Computed values

When ordered MgS₀.₂Se₀.₈ (space group I4/mmm) ((001) biaxial strain, ε_∥ = +1.5%, ε_⊥ = 0) is calculated with evGW@r2SCAN, the calculated band-gap energy is 3.42 eV.

When SrAgAl₆ (space group P4/mmm) is calculated with r2SCAN, the heat of formation is -0.18 eV atom⁻¹.